formula & symmetry & theory & Debye temperature from elastic constants [K] \\
\hline
rhombohedral AgAl3 & R-3m, no. 166 & GGA-PBEsol & 351.5 \\
tetragonal B2AsSb & P-4m2, no. 115 & GGA-PBEsol & 551.9 \\